formula & symmetry & system & functional & result \\
\hline
Cu$_{2}$Al$_{3}$ & P-3m1, No. 164 & biaxial ε$_{∥}$ = +1%, (0001) plane & DFT (PBE) & electronic density of states near the Fermi level (within about 0.2 eV) 0.260 states/eV per atom \\
NbMoN$_{2}$ & Pmm2, No. 25 & - & r2SCAN meta-GGA & electronic density of states near the Fermi level (within about 0.2 eV) 0.386 states/eV per atom; average v$_{F}$ 4.670 10⁵ m/s \\